Simulation summary

α-cristobalite SiO$_{2}$(101) slab with 4.9 single Si–OH groups per square nanometer of surface, reaction O-Ti(OMe)3* + H2O → O-Ti(OH)(OMe)2* + MeOH (co-reactant's ligand exchange; following O-H* + Ti(OMe)4 → O-Ti(OMe)3* + MeOH; the grafted Ti is bonded to one O and one OH of the surface), 1.63 nm² supercell by r2SCAN+rVV10 → product bond length r(Ti–O) for the newly formed bond 1.83 Å, product bond length r(H–O) for the newly formed bond 0.98 Å
hydroxylated α-Al$_{2}$O$_{3}$(0001) (15.3 bridging OH nm⁻²), reaction O-H* + TiI4 → O-TiI3* + HI (first ligand exchange), 1.37 nm² supercell by r2SCAN+rVV10 → product bond length r(Ti–O) for the newly formed bond 2.13 Å